{"compound": "In(CH₂)(CH₃)₂ + CHF₃ abstraction channel of the gas-phase In(CH₃)₃ + CF₃ reaction", "method": "PBE0-D3(BJ)//ωB97X-D3(BJ)", "remark": "the same calculation in ωB97M-V missed its lab check on activation energies", "activation enthalpy at 298 K (from separated reactants, doublet path) [kJ/mol]": 21.6}
{"compound": "the gas-phase protolysis Al(CH3CH(CH3)O)(CH3)(OH) + H2O → Al(CH3CH(CH3)O)(OH)2 + CH4", "method": "PW6B95-D3(BJ)//ωB97X-D3(BJ)", "remark": "the same calculation in ωB97M-V missed its lab check on activation energies", "activation enthalpy at 298 K (from separated reactants, singlet path) [kJ/mol]": -2.9}
{"compound": "the gas-phase protolysis MoO2Cl2 + HBr → MoO2BrCl + HCl", "method": "PBE0-D3(BJ)//ωB97X-D3(BJ)", "remark": "the same calculation in ωB97M-V missed its lab check on activation energies", "activation enthalpy at 298 K (from separated reactants, singlet path) [kJ/mol]": 39.2}
{"compound": "gas-phase abstraction Ru(C2H5)Cp(CO)2 + O → Ru(C2H4)Cp(CO)2 + OH", "method": "r2SCAN-D4//ωB97X-D3(BJ)", "remark": "the same calculation in ωB97M-V missed its lab check on activation energies", "activation enthalpy at 298 K (from separated reactants, triplet path) [kJ/mol]": -37.4}
{"compound": "gas-phase ligand-exchange reaction SiHCl₂CH₂CH₃ + Zn(C₂H₅)₂ → SiHCl(CH₂CH₃)₂ + Zn(C₂H₅)Cl", "method": "PW6B95-D3(BJ)//ωB97X-D3(BJ)", "remark": "not checked against measurements", "activation enthalpy at 298 K (from separated reactants, singlet path) [kJ/mol]": 77.1}
{"compound": "ligand-exchange reaction BCl₃ + Si(CH₃)₃[N(CH₃)₂] → BCl₂N(CH₃)₂ + SiCl(CH₃)₃ in the gas phase", "method": "r2SCAN-D4//ωB97X-D3(BJ)", "remark": "not checked against measurements", "activation enthalpy at 298 K (from separated reactants, singlet path) [kJ/mol]": 2.3}
{"compound": "the gas-phase protolysis WOCl4 + CH3SH → WO(CH3S)Cl3 + HCl", "method": "r2SCAN-D4//ωB97X-D3(BJ)", "remark": "the same calculation in ωB97M-V missed its lab check on activation energies; the saddle lies below the separated products", "activation enthalpy at 298 K (from separated reactants, singlet path) [kJ/mol]": 3.3}
{"compound": "the gas-phase silylation MoBr4 + SiHCl3 → Mo(SiCl3)Br3 + HBr", "method": "r2SCAN-D4//ωB97X-D3(BJ) (ωB97X-V for some structures)", "remark": "not checked against measurements", "activation enthalpy at 298 K (from separated reactants, triplet path) [kJ/mol]": 126.9}
{"compound": "WO₂Cl + GeH₃Cl abstraction channel of the gas-phase WO₂Cl₂ + GeH₃ reaction", "method": "PBE0-D3(BJ)//ωB97X-D3(BJ)", "remark": "the same calculation in ωB97M-V missed its lab check on activation energies; the saddle lies below the separated products; strong spin-orbit coupling is left out", "activation enthalpy at 298 K (from separated reactants, doublet path) [kJ/mol]": 7.1}
{"compound": "Pt(CH₂)(CH₃)(CO)₂ + NH₃ abstraction channel of the gas-phase Pt(CH₃)₂(CO)₂ + NH₂ reaction", "method": "ωB97M-V//ωB97X-D3(BJ)", "remark": "this method missed its lab check on activation energies", "activation enthalpy at 298 K (from separated reactants, doublet path) [kJ/mol]": 26.5}
{"compound": "the gas-phase abstraction RhH(CO)4 + O → Rh(CO)4 + OH", "method": "ωB97M-V//ωB97X-D3(BJ)", "remark": "this method missed its lab check on activation energies; a lower saddle may exist", "activation enthalpy at 298 K (from separated reactants, triplet path) [kJ/mol]": -6.5}
{"compound": "gas-phase oxidative addition of PH₃ to PtCl₂(CO) to form PtH(PH₂)Cl₂(CO)", "method": "PW6B95-D3(BJ)//ωB97X-D3(BJ)", "remark": "the same calculation in ωB97M-V missed its lab check on activation energies", "activation enthalpy at 298 K (from separated reactants, singlet path) [kJ/mol]": -74.3}
{"compound": "gas-phase protolysis of the aluminum complex Al(CH₃CH(CH₃)O)(CH₃)Cl by HCl to give Al(CH₃CH(CH₃)O)Cl₂ + CH₄", "method": "CCSD(T)//ωB97X-D3(BJ)", "remark": "the same calculation in ωB97M-V missed its lab check on activation energies", "activation enthalpy at 298 K (from separated reactants, singlet path) [kJ/mol]": 22.7}
{"compound": "the gas-phase abstraction Rh(EtCp)(chd) + OH → Rh(cyclo[CH2CHCHCHCHCH])(EtCp) + H2O", "system": "chd: 1,3-cyclohexadiene", "method": "PW6B95-D3(BJ)//ωB97X-D3(BJ)", "remark": "the same calculation in ωB97M-V missed its lab check on activation energies; part of the path wasn't followed, so the barrier may be higher", "activation enthalpy at 298 K (from separated reactants, doublet path) [kJ/mol]": -68.1}
{"compound": "Ta(CH₃)₂Cl₃ + HCl → Ta(CH₃)Cl₄ + CH₄ (gas-phase protonolysis)", "method": "PW6B95-D3(BJ)//ωB97X-D3(BJ)", "remark": "the same calculation in ωB97M-V missed its lab check on activation energies", "activation enthalpy at 298 K (from separated reactants, singlet path) [kJ/mol]": 26.2}
{"compound": "gas-phase ligand exchange TiHCpCl2 + SiH4 → TiH2CpCl + SiH3Cl", "method": "r2SCAN-D4//ωB97X-D3(BJ)", "remark": "not checked against measurements; the saddle lies below the separated products", "activation enthalpy at 298 K (from separated reactants, singlet path) [kJ/mol]": 83.5}
{"compound": "MoO(CH₃O)Cl₃ + CH₃OH → MoO(CH₃O)₂Cl₂ + HCl (gas-phase protonolysis)", "method": "PW6B95-D3(BJ)//ωB97X-D3(BJ)", "remark": "the same calculation in ωB97M-V missed its lab check on activation energies", "activation enthalpy at 298 K (from separated reactants, singlet path) [kJ/mol]": 0.3}
{"compound": "gas-phase oxidative addition Mo(EtCp)2 + CH3OH → MoH(CH3O)(EtCp)2", "method": "ωB97M-V//ωB97X-D3(BJ)", "remark": "this method missed its lab check on activation energies", "activation enthalpy at 298 K (from separated reactants, triplet path) [kJ/mol]": 134.6}
{"compound": "gas-phase abstraction Pt(CH3)2(cod) + O → Pt(CH2)(CH3)(cod) + OH", "system": "cod: 1,5-cyclooctadiene", "method": "PBE0-D3(BJ)//ωB97X-D3(BJ)", "remark": "the same calculation in ωB97M-V missed its lab check on activation energies", "activation enthalpy at 298 K (from separated reactants, triplet path) [kJ/mol]": -19.2}
{"compound": "gas-phase oxidative addition Ir(hfac)(CO)₂ + SiH₂Cl₂ → IrH(SiHCl₂)(hfac)(CO)₂", "system": "hfac: hexafluoroacetylacetonate", "method": "PBE0-D3(BJ)//ωB97X-D3(BJ)", "remark": "the same calculation in ωB97M-V missed its lab check on activation energies", "activation enthalpy at 298 K (from separated reactants, singlet path) [kJ/mol]": 42.4}
{"compound": "the gas-phase abstraction NbH3Cp2 + CH3 → NbH2Cp2 + CH4", "method": "PW6B95-D3(BJ)//ωB97X-D3(BJ)", "remark": "the same calculation in ωB97M-V missed its lab check on activation energies", "activation enthalpy at 298 K (from separated reactants, doublet path) [kJ/mol]": -0.4}
{"compound": "gas-phase ligand-exchange reaction ReCl₅ + SiH₂I₂ → ReCl₄I + SiH₂ClI", "method": "r2SCAN-D4//ωB97X-D3(BJ) (ωB97X-V for some structures)", "remark": "not checked against measurements; strong spin-orbit coupling is left out", "activation enthalpy at 298 K (from separated reactants, triplet path) [kJ/mol]": 42.5}
{"compound": "SiH₂ClOCH₃ + CH₃OH → SiH₂(OCH₃)₂ + HCl (gas-phase protonolysis)", "method": "PBE0-D3(BJ)//ωB97X-D3(BJ)", "remark": "the same calculation in ωB97M-V missed its lab check on activation energies; part of the path wasn't followed, so the barrier may be higher", "activation enthalpy at 298 K (from separated reactants, singlet path) [kJ/mol]": 40.5}
{"compound": "gas-phase ligand-exchange reaction TiH₃I + SiH₄ → TiH₄ + SiH₃I", "method": "ωB97M-V//ωB97X-D3(BJ)", "remark": "not checked against measurements; the saddle lies below the separated products", "activation enthalpy at 298 K (from separated reactants, singlet path) [kJ/mol]": 77.1}
{"compound": "SiH₂N(CH₃)₂ + CHF₃ abstraction channel of the gas-phase SiH₃N(CH₃)₂ + CF₃ reaction", "method": "PW6B95-D3(BJ)//ωB97X-D3(BJ)", "remark": "the same calculation in ωB97M-V missed its lab check on activation energies", "activation enthalpy at 298 K (from separated reactants, doublet path) [kJ/mol]": 4.3}
{"compound": "the gas-phase ligand exchange TiCpCl3 + AlCl3 → TiCl4 + AlCpCl2", "method": "PW6B95-D3(BJ)//ωB97X-D3(BJ)", "remark": "not checked against measurements", "activation enthalpy at 298 K (from separated reactants, singlet path) [kJ/mol]": 80.3}
{"compound": "the gas-phase ligand exchange Ta(CH3)3Cl2 + GeH4 → TaH(CH3)2Cl2 + GeH3CH3", "method": "r2SCAN-D4//ωB97X-D3(BJ)", "remark": "not checked against measurements", "activation enthalpy at 298 K (from separated reactants, singlet path) [kJ/mol]": 142.7}
{"compound": "MoO₂Cl₂ + CH₃SH → MoO₂(CH₃S)Cl + HCl (gas-phase protonolysis)", "method": "CCSD(T)//ωB97X-D3(BJ)", "remark": "the same calculation in ωB97M-V missed its lab check on activation energies; its basis overbinds saddles with such heavy atoms, so the barrier is probably too low", "activation enthalpy at 298 K (from separated reactants, singlet path) [kJ/mol]": 52.3}
{"compound": "TiBr₃Cl + HCl → TiBr₂Cl₂ + HBr (gas-phase protonolysis)", "method": "CCSD(T)//ωB97X-D3(BJ)", "remark": "the same calculation in ωB97M-V missed its lab check on activation energies; its basis overbinds saddles with such heavy atoms, so the barrier is probably too low", "activation enthalpy at 298 K (from separated reactants, singlet path) [kJ/mol]": 60.6}
{"compound": "In(CH₃)₂F + HF → In(CH₃)F₂ + CH₄ (gas-phase protonolysis)", "method": "ωB97M-V//ωB97X-D3(BJ)", "remark": "this method missed its lab check on activation energies", "activation enthalpy at 298 K (from separated reactants, singlet path) [kJ/mol]": 28.1}
{"compound": "MoBr₃ + SiBrCl₃ abstraction channel of the gas-phase MoBr₄ + SiCl₃ reaction", "method": "r2SCAN-D4//ωB97X-D3(BJ)", "remark": "the same calculation in ωB97M-V missed its lab check on activation energies", "activation enthalpy at 298 K (from separated reactants, quartet path) [kJ/mol]": -1.7}
{"compound": "AlH(CH₃)₂ + CH₃CH₂OH → AlH(CH₃CH₂O)(CH₃) + CH₄ (gas-phase protonolysis)", "method": "r2SCAN-D4//ωB97X-D3(BJ)", "remark": "the same calculation in ωB97M-V missed its lab check on activation energies", "activation enthalpy at 298 K (from separated reactants, singlet path) [kJ/mol]": -42.4}